Computed values

PBEsol run on PbCdSe2 (space group R-3m), (11-20)-oriented surface, 4.2 Å film finished: mean nearest-neighbor separation = 2.649 Å, film thickness measured between the outermost atomic centers = 2.129 Å, separation of the closest pair of atoms = 2.606 Å